Simulation summary

With DFT-HSE06, we obtain for O on N's site in beta-Si3N4 (P63/m) (charge -2, spin 1/2, on the N site with 3 Si at a mean 1.74 Å, about C1 symmetry) (remark: this charge is never the stable one) a total spin population on the N atoms of 0.26 electrons, a total spin population on the O atoms of 0.05 electrons and a total spin population on the Si atoms of 0.68 electrons.
Calculations on Sb on Si's site next to interstitial N in diamond cubic Si (Fd-3m) (charge +1, spin 1/2, about Cs symmetry) with PBEsol on HSE06 geometries (remark: sensitive to the k-mesh) yield a total spin population on the N atoms of 0.01 electrons, a total spin population on the Sb atoms of 0.04 electrons and a total spin population on the Si atoms of 0.95 electrons.
With PBEsol on HSE06 geometries, we obtain for P substituting for Si in sinoite (disilicon dinitride oxide) (-2 charge state, S = 1/2, symmetry close to C1) (remark: this charge is never the stable one) a total spin population on the N atoms of 0.23 electrons, a total spin population on the O atoms of 0.10 electrons, a total spin population on the P atoms of 0.61 electrons and a total spin population on the Si atoms of 0.06 electrons.
Calculations on N substituting for O in zincite (zinc(II) oxide) (charge state 0, total spin 1/2, point group approx. Cs) with PBEsol on HSE06 geometries (remark: its structure isn't quite that of the measured centre) yield a total spin population on the N atoms of 0.47 electrons, a total spin population on the O atoms of 0.32 electrons and a total spin population on the Zn atoms of 0.20 electrons.